Compound, Symmetry, Method, Remark, ω_max(Γ) [1/cm]
NbCu2, "Immm, no. 71", HSE06, without LO-TO splitting, 223